DFT results

Crystal & Symmetry & Theory & Calculated bandgap energy [eV] \\
\hline
barium tungstate & P2$_1$/m, no. 11 & DFT-HSE06 & 3.90 \\